DFT results

1. gas-phase adduct of MoO2Br2 with CH3SH preceding protonolysis to MoO2(CH3S)Br and HBr, singlet spin state: r2SCAN-D4//ωB97X-D3(BJ) (remark: not checked against measurements) enthalpy at 298 K relative to the separated reactants -32.3 kJ/mol
2. reactant complex of the gas-phase protolysis Cu(dmap)2 + HN(CH3)2 → Cu(N(CH3)2)(dmap) + Hdmap, doublet; Hdmap: 1-dimethylamino-2-propanol, dmap: 1-dimethylamino-2-propoxide: PW6B95-D3(BJ)//ωB97X-D3(BJ) (remark: not checked against measurements) enthalpy at 298 K relative to the separated reactants -31.3 kJ/mol
3. the product complex of the gas-phase ligand exchange Rh(Me-amd)(CO)2 + SiH2Cl2 → RhCl(CO)2 + SiH2ClN(C(CH3)(NCH3))(CH3), singlet; Me-amd: N,N'-dimethylacetamidinate: PBE0-D3(BJ)//ωB97X-D3(BJ) (remark: not checked against measurements) enthalpy at 298 K relative to the separated reactants -77.4 kJ/mol
4. reactant complex of the gas-phase ligand exchange Cu(acac)2 + SiH(CH3)3 → CuH(acac) + Si(CH3)3(OC(CH3)(CHC(CH3)(O))), doublet; acac: acetylacetonate: PBE0-D3(BJ)//ωB97X-D3(BJ) (remark: not checked against measurements) enthalpy at 298 K relative to the separated reactants -24.3 kJ/mol
5. reactant complex of the gas-phase protolysis Co(acac)2 + H2O2 → Co(acac)(OOH) + Hacac, quartet; Hacac: acetylacetone (enol), acac: acetylacetonate: r2SCAN-D4//ωB97X-D3(BJ) (remark: not checked against measurements) enthalpy at 298 K relative to the separated reactants -41.7 kJ/mol
6. the reactant complex of the gas-phase ligand exchange ScH2Cl + AlH3 → ScH3 + AlH2Cl, singlet: ωB97M-V//ωB97X-D3(BJ) (remark: not checked against measurements) enthalpy at 298 K relative to the separated reactants -178.3 kJ/mol
7. an intermediate of the gas-phase ligand exchange Pt(CH2CHCH2)2 + SiCl(CH3)3 → Pt(CH2CHCH2)Cl + Si(CH2CHCH2)(CH3)3, singlet, whose only reacting bonds are the old Pt-C and the new Pt-Cl: r2SCAN-D4//ωB97X-D3(BJ) (remark: not checked against measurements) enthalpy at 298 K relative to the separated reactants 36.9 kJ/mol
8. post-reaction complex of the ligand exchange RhH2Cl + AlH3 → RhH3 + AlH2Cl in the gas phase, singlet spin state: PW6B95-D3(BJ)//ωB97X-D3(BJ) (remark: not checked against measurements) enthalpy at 298 K relative to the separated reactants -285.9 kJ/mol
9. pre-reaction complex of the gas-phase ligand exchange ZrF4 + SiH(CH3)3 → ZrHF3 + SiF(CH3)3, singlet spin state: PW6B95-D3(BJ)//ωB97X-D3(BJ) (remark: not checked against measurements) enthalpy at 298 K relative to the separated reactants -31.3 kJ/mol
10. product complex of the gas-phase silylation Rh(Me-amd)(CO)2 + SiH4 → Rh(SiH3)(CO)2 + HMe-amd, singlet; HMe-amd: N,N'-dimethylacetamidine, Me-amd: N,N'-dimethylacetamidinate: ωB97M-V//ωB97X-D3(BJ) (remark: not checked against measurements) enthalpy at 298 K relative to the separated reactants -69.6 kJ/mol
11. post-reaction complex of the ligand exchange AlH(CH3)2 + SnCl4 → AlH(CH3)Cl + Sn(CH3)Cl3 in the gas phase, singlet spin state: PW6B95-D3(BJ)//ωB97X-D3(BJ) (remark: not checked against measurements) enthalpy at 298 K relative to the separated reactants -157.1 kJ/mol
12. pre-reaction complex of the gas-phase ligand exchange Rh(CH3)F5 + Al(CH3)3 → Rh(CH3)2F4 + Al(CH3)2F, S = 3/2: ωB97M-V//ωB97X-D3(BJ) (remark: not checked against measurements; a species has a lower, rearranged form; a species is a high-lying quartet, not what would really form) enthalpy at 298 K relative to the separated reactants -407.1 kJ/mol
13. gas-phase adduct of SiCl(OH)3 with H2O preceding protonolysis to Si(OH)4 and HCl, singlet spin state: ωB97M-V//ωB97X-D3(BJ) (remark: not checked against measurements) enthalpy at 298 K relative to the separated reactants -28.7 kJ/mol
14. reactant complex of the gas-phase abstraction Rh(Me-amd)(CO)2 + Cl → Rh(CH3NC(CH2)NCH3)(CO)2 + HCl, doublet; Me-amd: N,N'-dimethylacetamidinate: PW6B95-D3(BJ)//ωB97X-D3(BJ) (remark: not checked against measurements) enthalpy at 298 K relative to the separated reactants -177.0 kJ/mol
15. reactant complex of the gas-phase oxidative addition Rh(C2H4)(acac) + N2H4 → Rh(C2H4)(acac)(NH2)2, singlet; acac: acetylacetonate: PBE0-D3(BJ)//ωB97X-D3(BJ) (remark: not checked against measurements) enthalpy at 298 K relative to the separated reactants -157.3 kJ/mol
16. reactant complex of the gas-phase abstraction Sc(Me-amd)Cp2 + CH3 → Sc(CH3NC(CH2)NCH3)Cp2 + CH4, doublet; Me-amd: N,N'-dimethylacetamidinate: ωB97M-V//ωB97X-D3(BJ) (remark: not checked against measurements) enthalpy at 298 K relative to the separated reactants -6.6 kJ/mol
17. reactant complex of the gas-phase oxidative addition RhCp(CO) + HF → RhHCpF(CO), singlet spin state: r2SCAN-D4//ωB97X-D3(BJ) (remark: not checked against measurements) enthalpy at 298 K relative to the separated reactants -37.9 kJ/mol
18. an intermediate of the gas-phase protolysis Pt(CH2CHCH2)2 + HI → Pt(CH2CHCH2)I + CH3CHCH2, singlet, whose only reacting bonds are the old Pt-C and the new Pt-I: PW6B95-D3(BJ)//ωB97X-D3(BJ) (remark: not checked against measurements) enthalpy at 298 K relative to the separated reactants -22.0 kJ/mol
19. product complex of the gas-phase reaction Mo((CH3)3CN)2(N(CH3)2)2 + SiH3OH → Mo((CH3)3CN)2(N(CH3)2)(OSiH3) + HN(CH3)2, singlet; second reactant: a molecular model of a lone silanol, in its smallest model; surface modeled: silica: PW6B95-D3(BJ)//ωB97X-D3(BJ) (remark: not checked against measurements) enthalpy at 298 K relative to the separated reactants -85.4 kJ/mol
20. reactant complex of the gas-phase abstraction Mo(PhMe)2 + CH3 → Mo(cyclo[C(CH2)CHCHCHCHCH])(PhMe) + CH4, multiplicity: doublet: ωB97M-V//ωB97X-D3(BJ) (remark: not checked against measurements) enthalpy at 298 K relative to the separated reactants -6.0 kJ/mol
21. gas-phase adduct of Si(OCH3)2(OH)2 with H2O preceding protonolysis to Si(OCH3)(OH)3 and CH3OH, singlet spin state: ωB97M-V//ωB97X-D3(BJ) (remark: not checked against measurements) enthalpy at 298 K relative to the separated reactants -30.9 kJ/mol
22. reactant complex (RC) of VOCl3 + (CH3)3CNH2 → VO((CH3)3CNH)Cl2 + HCl, a gas-phase protolysis, singlet spin state: PW6B95-D3(BJ)//ωB97X-D3(BJ) (remark: not checked against measurements) enthalpy at 298 K relative to the separated reactants -69.8 kJ/mol
23. intermediate of the gas-phase protolysis WH2Cp2 + PH3 → WH(PH2)Cp2 + H2, singlet state, reacting bonds present: old W–H and new W–P only: PW6B95-D3(BJ)//ωB97X-D3(BJ) (remark: not checked against measurements) enthalpy at 298 K relative to the separated reactants 170.3 kJ/mol
24. the product complex of the gas-phase ligand exchange Cu(iPr-amd) + SiH2I2 → CuI + SiH2IN(C(CH3)(NCH(CH3)2))(CH(CH3)2), singlet; iPr-amd: N,N'-diisopropylacetamidinate: r2SCAN-D4//ωB97X-D3(BJ) (remark: not checked against measurements) enthalpy at 298 K relative to the separated reactants -271.5 kJ/mol